Computed values

DFT (PBEsol) predicts that diffusion of B along the (11-21)[1-100] symmetric tilt GB in hcp Ru (remark: the same calculation in r2SCAN missed its lab check) has an activation energy including any defect formation (along [1-100]) of 1.18 eV, an activation energy including any defect formation (along [11-2-6]) of 1.39 eV, an activation energy in the easiest direction minus the bulk's of -0.63 eV and an activation energy in the easiest direction minus the bulk's, plus the segregation energy of -0.98 eV. RPBE gives S diffusion along the coincidence interface of Ir(111) with Ti-terminated TiN(111) (matched at 16:13 surface cells, rotated by 13.9°, TiN strained by 0.8% and 0.8%) (remark: the same calculation in r2SCAN missed its lab check; an idealized interface) an activation energy including any defect formation (along [-101]) of 3.08 eV, an activation energy including any defect formation (along [1-21]) of 3.08 eV, an activation energy in the easiest direction minus the bulk's of 0.46 eV and an activation energy in the easiest direction minus the bulk's, plus the segregation energy of -0.68 eV. DFT (PBEsol) gives interfacial diffusion of Cu at the Rh(111)/α-quartz SiO2(0001) coincidence interface with O termination (matched at 13:4 surface cells, rotated by 13.9°, SiO2 strained by -1.5% and -1.5%) (remark: the same calculation in r2SCAN missed its lab check; an idealized interface) an activation energy including any defect formation (along [-101]) of 1.73 eV, an activation energy including any defect formation (along [1-21]) of 1.73 eV, an activation energy in the easiest direction minus the bulk's of -2.05 eV and an activation energy in the easiest direction minus the bulk's, plus the segregation energy of -2.68 eV. DFT (PBEsol) predicts that O diffusion along the coincidence interface of Mo(110) with Si-terminated 3C-SiC(111) (matched at 6:5 surface cells, rotated by 19.5°, SiC strained by 2.3% and 0.2%) (remark: the same calculation in r2SCAN missed its lab check; an idealized interface) has an activation energy including any defect formation (along [-111]) of 1.51 eV and an activation energy including any defect formation (along [1-12]) of 1.77 eV. DFT (PBEsol) gives intergranular diffusion of P along the Σ5 (001) twist grain boundary of fcc Rh (remark: the same calculation in r2SCAN missed its lab check) an activation energy including any defect formation (along [310]) of 1.28 eV, an activation energy in the easiest direction minus the bulk's of -1.23 eV and an activation energy in the easiest direction minus the bulk's, plus the segregation energy of -2.42 eV. DFT (r2SCAN) gives bulk diffusion of P in Ir (remark: this method missed its lab check) an activation energy including any defect formation of 2.13 eV. DFT (r2SCAN) predicts that Cl diffusion along the coincidence interface of W(001) with TiN(001) (matched at 8:9 surface cells, rotated by 45°, TiN strained by -0.2% and -0.2%) (remark: this method missed its lab check; an idealized interface; may depend on the cell's width) has an activation energy including any defect formation (along [-100]) of 2.80 eV, an activation energy in the easiest direction minus the bulk's of -1.18 eV and an activation energy in the easiest direction minus the bulk's, plus the segregation energy of -5.33 eV. DFT (r2SCAN) predicts that B diffusion along the Σ19 (116)[1-10] symmetric tilt grain boundary in bcc Mo (remark: this method missed its lab check) has an activation energy including any defect formation (along [1-10]) of 1.37 eV. RPBE predicts that O diffusion along the bcc Nb Σ5[001](310) STGB (remark: the same calculation in r2SCAN missed its lab check) has an activation energy including any defect formation (along [001]) of 0.46 eV, an activation energy including any defect formation (along [1-30]) of 0.46 eV, an activation energy in the easiest direction minus the bulk's of -0.46 eV and an activation energy in the easiest direction minus the bulk's, plus the segregation energy of -0.71 eV. DFT (PBEsol) predicts that W diffusion along the coincidence interface of Ru(0001) with N-terminated wurtzite AlN(000-1) (matched at 4:3 surface cells, rotated by 30°, AlN strained by 0.5% and 0.5%) (remark: the same calculation in r2SCAN missed its lab check; an idealized interface) has an activation energy including any defect formation (along [2-1-10]) of 3.59 eV, an activation energy including any defect formation (along [01-10]) of 3.59 eV, an activation energy in the easiest direction minus the bulk's of -1.97 eV and an activation energy in the easiest direction minus the bulk's, plus the segregation energy of -2.55 eV. RPBE gives Sb transport along the coincidence interface of Rh(111) with α-Al2O3(0001), Al-terminated (matched at 3:1 surface cells, rotated by 30°, Al2O3 strained by -2.2% and -2.2%) (remark: the same calculation in r2SCAN missed its lab check; an idealized interface; the cell's two interfaces act on each other across the thin layer) an activation energy including any defect formation (along [-101]) of 2.14 eV, an activation energy including any defect formation (along [1-21]) of 2.14 eV, an activation energy in the easiest direction minus the bulk's of -0.97 eV and an activation energy in the easiest direction minus the bulk's, plus the segregation energy of -1.91 eV. DFT (r2SCAN) predicts that N diffusion along the coincidence interface of Mo(001) with TiN(001) (matched at 8:9 surface cells, rotated by 45°, TiN strained by -0.7% and -0.7%) (remark: this method missed its lab check; an idealized interface) has an activation energy including any defect formation (along [010]) of 1.38 eV, an activation energy including any defect formation (along [-100]) of 1.38 eV, an activation energy in the easiest direction minus the bulk's of 0.59 eV and an activation energy in the easiest direction minus the bulk's, plus the segregation energy of -1.40 eV. DFT (PBEsol) predicts that O diffusion along the Σ11 [1-10] symmetric tilt boundary with a (113) boundary plane in fcc Ag (remark: the same calculation in r2SCAN missed its lab check) has an activation energy including any defect formation (along [1-10]) of 0.81 eV, an activation energy including any defect formation (along [33-2]) of 0.86 eV, an activation energy in the easiest direction minus the bulk's of 0.33 eV and an activation energy in the easiest direction minus the bulk's, plus the segregation energy of -0.30 eV. RPBE gives P diffusion along the coherent interface of Rh(111) with Ru(0001) (matched at 1:1 surface cells, rotated by 0°, Ru strained by -0.6% and -0.6%) (remark: the same calculation in r2SCAN missed its lab check; an idealized interface) an activation energy including any defect formation (along [-101]) of 1.78 eV, an activation energy including any defect formation (along [1-21]) of 1.78 eV, an activation energy in the easiest direction minus the bulk's of -0.12 eV and an activation energy in the easiest direction minus the bulk's, plus the segregation energy of -0.16 eV. DFT (PBEsol) gives bulk diffusion of Pd in Cu (remark: the same calculation in r2SCAN missed its lab check) an activation energy including any defect formation of 2.20 eV. DFT (r2SCAN) gives Mg diffusion along the coincidence interface of Cu(111) with bcc Ta(110) (matched at 14:10 surface cells, rotated by 10.2°, Ta strained by 3.1% and -2.7%) (remark: this method missed its lab check; an idealized interface) an activation energy including any defect formation (along [-101]) of 1.64 eV, an activation energy including any defect formation (along [1-21]) of 1.64 eV, an activation energy in the easiest direction minus the bulk's of -0.15 eV and an activation energy in the easiest direction minus the bulk's, plus the segregation energy of -0.31 eV.